Calculated properties

Within BEEF-vdW, Bi2In2Ba2P (C2/m) is found to have a DOS within ~0.4 eV of EF of 0.321 states/eV per atom.